DFT results

dissociation of adsorbed HCOOH into adsorbed CHOH and O on C$_{2}$H$_{5}$-precovered Ru(0001) (4.9 C$_{2}$H$_{5}$ per nm²), 1.02 nm² cell by harmonic transition-state theory on RPBE//rev-vdW-DF2 (remark: the layer has a lower arrangement that the search missed; the barrier may be too high, as the path starts above the reactants' lowest state; the search may have missed a lower arrangement of the layer; the reactant is unbound in this method, so this means little) → log10 k$_{fwd}$ (s⁻¹) at 200 °C -3.0, log10 k$_{fwd}$ (s⁻¹) at 300 °C -0.4, log10 k$_{fwd}$ (s⁻¹) at 400 °C 1.5
reaction Rh(MeCp)* → Rh* + (MeCp)* on Rh(211) by harmonic transition-state theory on optB88-vdW//rev-vdW-DF2 (remark: the same calculation in rev-vdW-DF2 missed its lab check on barriers; an adsorbate's ring lies on the surface, and has nearly left its metal) → log10 k$_{fwd}$ (s⁻¹) at 200 °C 7.5, log10 k$_{fwd}$ (s⁻¹) at 300 °C 8.3, log10 k$_{fwd}$ (s⁻¹) at 400 °C 9.0